Simulation summary

Within r²SCAN on r²SCAN+rVV10 geometries, a surface O atom (bonded to H, and to Xe of the adsorbate; accepting an H bond from O, donating an H bond to O; 1.4 Å above the adsorbate-free surface's top heavy atom) beside reacted XeF2 (split into FHOXe (with OH from the slab, with no bond to the surface) and F (on Si)) on α-cristobalite SiO2(101) with 4.9 single silanols per nm² (coverage 0.61 per nm²) (remark: other products may be lower) is found to have a ground-state QTAIM charge of O of -1.09 e and a Bader atomic charge q(O) in the core-hole final state, hole charge counted of -0.76 e.

A free-standing 0.67 nm thick (110) film of Mo (Im-3m) (3 atomic layers, with 7.1 F atoms/nm² adsorbed in an ordered layer on the top face, 300 K, current along [1-1-1]) was studied in RPBE on rescaled r²SCAN geometries (remark: not checked against measurements), where its width-normalised ballistic conductance for a chemical potential shift of -0.2 eV equals 10.6 G₀/nm, its width-normalised ballistic conductance for a chemical potential shift of -0.1 eV equals 8.76 G₀/nm, its width-normalised ballistic conductance for a chemical potential shift of +0.1 eV equals 8.96 G₀/nm and its width-normalised ballistic conductance for a chemical potential shift of +0.2 eV equals 10.5 G₀/nm.

An O atom (bonded to 1 In, 2 Ga and 1 Zn; 3.69 Å from the defect) at interstitial H (charge +1; as a hydroxyl; nearest metals Ga at 2.6 Å, In at 2.6 Å, In at 2.6 Å, In at 3.0 Å and Zn at 3.2 Å) in non-crystalline In–Ga–Zn oxide with [In]:[Ga]:[Zn] = 3:1:1 was studied in HSE06 on r²SCAN geometries (remark: such values missed their lab check; a learned potential made the glass), where its ¹⁷O quadrupole coupling C_Q (eQV_zz/h) equals -2.83 MHz.

a threefold-coordinated Si atom with one dangling bond and three O neighbours, near the interface between SiO2 and Si(111) (in the amorphous SiO2, 4.8 Å away from interface 2) was studied in TASK (remark: one site in one model; one charge is only metastable; the same calculation in HSE06 missed its lab check), where its (+1/0) charge transition level above the Si VBM equals -0.33 eV and its (0/-1) charge transition level above the Si VBM equals 2.00 eV.

The reaction C2H3O2* + NH3 → AcOH + NH2* at a full inhibitor layer of acetic acid (bound by AcOH → C2H3O2* + ½ H2; 7.4 per nm²) on pristine W(110) (1.48 nm² slab cell, gas phase at 10 Pa) was studied in transition-state theory on r²SCAN+rVV10 (remark: this method missed its lab check on layers' densities and losses), where its log10[k_des(product) (s⁻¹)] at 250 °C equals 11.5 and its log10 of the reaction probability per surface collision at 250 °C equals -17.6.

Within ωB97M-V//ωB97X-D3(BJ), the reaction of IrF6 with CH3OH to form Ir(CH3O)F5 and HF in the gas phase is found to have an Eckart transmission coefficient for the highest-energy transition state at 100 °C of 1, an Eckart transmission coefficient for the highest-energy transition state at 200 °C of 1, an Eckart transmission coefficient for the highest-energy transition state at 300 °C of 1 and an Eckart transmission coefficient for the highest-energy transition state at 400 °C of 1.

N on O's site in monoclinic ZrO2 (P21/c) (on the 4e site with 3 Zr + 1 O neighbours at a mean 2.21 Å) was studied in r²SCAN with HSE06 band edges (remark: a further charge may be stable; the carriers may be the host's own; a charge may not be stable; this method missed its lab check), where its maximum stable charge state equals 5 e.

The reaction [C4H9S]* + MoO2Cl2 → Cl* + [C4H9S]MoO2Cl at a full inhibitor layer of butanethiol (bound by BuSH + OH* → C4H9S* + H2O; 4.1 per nm²), less one molecule per cell, on native oxide of molybdenum, modeled as amorphous MoO3 with 4.1 OH per nm² (1.46 nm² surface unit cell) was studied in optB88-vdW//r²SCAN+rVV10 (remark: not checked against measurements; in the adsorbed product the ligand only bridges to the surface; one patch of a glass that a learned potential made), where its final-state energy with products adsorbed, relative to reactants at infinite separation equals -0.05 eV.

Within harmonic transition-state theory on optB88-vdW//rev-vdW-DF2, the reaction NiCp2* → Ni(cyclo[CCHCHCHCH])(Cp)* + H* on Ni/Si-terminated NiSi(111) (remark: the same calculation in rev-vdW-DF2 missed its lab check on barriers) is found to have a log₁₀ of the forward rate constant kf (s⁻¹) at 200 °C of 3.8, a log₁₀ of the forward rate constant kf (s⁻¹) at 300 °C of 5.4, a log₁₀ of the forward rate constant kf (s⁻¹) at 400 °C of 6.6, a log10 of the reverse rate constant in s⁻¹ at 300 °C, per site at unit coverages of -12.1 and a log10 of the reactive sticking coefficient at 300 °C of 0.0.

Within LAK on r²SCAN geometries, a Zn atom (bonded to 5 O; 3.70 Å from the defect) at interstitial H (charge +1; as a hydroxyl; nearest metals Zn at 2.4 Å, Ga at 2.6 Å, Ga at 2.6 Å, In at 3.1 Å and Zn at 3.2 Å) in amorphous InGaZnO4 of low density (5.53 g/cm³) (remark: such values missed their lab check; a learned potential made the glass) is found to have a nuclear quadrupole coupling constant C_Q of ⁶⁷Zn of -21.0 MHz.

Within r²SCAN+rVV10, rutile TiO2–ZrO2 with (110) superlattice ordering (P-1 phase, 2/1 cation-layer periodicity, no external stress) (remark: not checked against measurements; the rutile cell can't hold a distortion that may lower it) is found to have a Zr-site ECoN of 6, a largest deviation of Zr from its ideal lattice site of 0.00 Å and a largest deviation of O from its ideal lattice site of 0.12 Å.

Within r²SCAN with semicore states, an O atom (bonded to 2 Ga and 1 Zn at 1.86 to 2.04 Å) in amorphous In-Ga-Zn oxide (In:Ga:Zn = 1:3:2) (defect-free, quenched sample 4) (remark: such values missed their lab check; a learned potential made the glass) is found to have a ¹⁷O quadrupole coupling C_Q (eQV_zz/h) of -6.16 MHz.

The reaction O-H* + Hf(NMe2)4 → O-Hf(NMe2)3* + HNMe2 (Hf(NMe2)4 = tetrakis(dimethylamido)hafnium) at a full inhibitor layer of butylphosphonic acid (bound by BuPO3H2 + OH* → PC4H10O3* + H2O; 3.3 per nm²) on amorphous HfO2 with 6.7 OH per nm² (1.19 nm² cell, gas at 10 Pa) was studied in transition-state theory on r²SCAN+rVV10 (remark: not checked against measurements; from a constrained structure, not a true saddle; one patch of a glass that a learned potential made; with estimated vibrations), where its log10(ν / s⁻¹) of the reaction out of the adsorbed state at 250 °C equals 9.9 and its log10(k/s⁻¹) from the adsorbed state at 250 °C equals -11.2.

the Ruddlesden-Popper phase Ba2HfO4 ((001) film biaxially strained by -2%, I4/mmm structure, indexed on the parent RP cell with a ≤ b, single domain, clamped at constant strain, 0 K) was studied in PBEsol (remark: not checked against measurements), where its out-of-plane dielectric constant between fields of ±1 MV/cm equals 22.6, its induced OOP polarization at a bias field of 1 MV/cm equals 1.91 μC/cm2 and its volumetric energy storage density (ESD) at 1 MV/cm applied across the film thickness equals 0.97 J/cm³.

SiCl2F2 on the Ru/Si-terminated CsCl-type RuSi(110) surface was studied in detailed balance with unit sticking on r²SCAN+rVV10//rev-vdW-DF2 (remark: the same calculation in rev-vdW-DF2 missed its lab check on binding energies), where its log10 k_des (s⁻¹) at 200 °C equals 12.1, its log10 k_des (s⁻¹) at 300 °C equals 12.7 and its log10 k_des (s⁻¹) at 400 °C equals 13.1.

polar orthorhombic (Pca21) ZrO2 with Sc on 6.25% of the cation sites and Ta on 6.25% of the cation sites (fully relaxed, single Zr28Sc2Ta2O64 SQS) was studied in r²SCAN+rVV10, where its crystallographic density equals 6.222 g/cm^3 and its effective infrared-active mode frequency equals 307 cm⁻¹.

The reaction GeH3* → GeH2* + H* (decomposition of an adsorbed fragment; the group's H moves to a surface Si atom that is three or more bonds from its site, and its Ge atom bonds to a surface Si atom that is two bonds from its site) at the two atoms of one dimer (Si-GeH3 and Si-H) on otherwise clean silicon (001)-(2×1) surface (surface cell area 2.36 nm²) was studied in r²SCAN+rVV10 (remark: this method missed its lab check on barriers; a lower path may exist; its electronic state is in doubt; the path was followed in a higher electronic state), where its energy barrier equals 0.75 eV and its energy barrier of the reverse step equals 1.58 eV.

Within harmonic transition-state theory on RPBE//rev-vdW-DF2, AlFI(ads) → AlI(ads) + F(ads) on Al-terminated Al3Ta(110) (remark: the surface itself rearranges) is found to have a log10 of the reverse rate constant in s⁻¹ at 300 °C, per site at unit coverages of 12.8.

the gas-phase dissociative ionization e⁻ + Hf(tBu)(OMe)3 → Hf(tBu)(OMe)2⁺ + OCH3 + 2 e⁻ was studied in B2GP-PLYP-D3(BJ)//ωB97X-D3(BJ) (remark: not checked against measurements), where its thermochemical threshold Eth(0 K) equals 10.86 eV.

a parallel bilayer of GaSe midway between AbbA BccB and AbbA CaaC stacking (sites lettered from the bottom, anions in capitals) was studied in HSE06-D3(BJ) on r²SCAN+rVV10 geometries (remark: not checked against measurements; sensitive to the layer spacing, which this method didn't relax), where its relative energy with respect to AbbA BccB stacking equals 21.89 meV per unit cell.

Within RPBE, an Ag_Pt center in fcc platinum (remark: the same calculation in PBEsol missed its lab check) is found to have an Ω_rel of 1.6 Å^3, a strain derivative of the formation energy under tensile biaxial strain in the (111) plane of -17 meV/% and a slope of defect formation energy vs. axial tensile strain, uniaxial stress in the [100] direction of -4 meV/%.

A N_i center in trigonal tellurium was studied in DD-RSH-CAM (remark: a lower state may be missing; this method missed its lab check), where its maximum stable charge state equals 0.00 e and its minimum stable charge state equals -1 e.

The Si_Ga–V_N center in hexagonal gallium nitride (spin-polarized, total moment 1 μB at charge state +1 and 0 μB at charge state 0) was studied in DD-r²SCAN (remark: the pair isn't bound at some charges; such values missed their lab check), where its full width at half maximum of the emission band at 0 K for hole capture at charge 0 equals 0.40 eV.

Within r²SCAN+rVV10//rev-vdW-DF2, Al(CH2CHCH2)(N(CH3)2)2 adsorbed on Al/Co-terminated CoAl(110) (remark: the same calculation in rev-vdW-DF2 missed its lab check on binding energies; the program warned about an electronic state; the slab's lower magnetic state isn't used) is found to have a harmonic Gibbs free energy of adsorption at 10 Pa and 200 °C of -1.86 eV, a harmonic Gibbs free energy of adsorption at 10 Pa and 300 °C of -1.49 eV and a harmonic Gibbs free energy of adsorption at 10 Pa and 400 °C of -1.12 eV.